{"formula": "Cs2TeI6", "sg": "Fm-3m", "case": "(111) slab, film 20.1 angstroms in thickness", "xc": "r2SCAN", "mean distance to the nearest neighbour [Å]": 3.217, "distance between the film's outermost nuclei [Å]": 17.18, "shortest distance between two atoms [Å]": 2.947}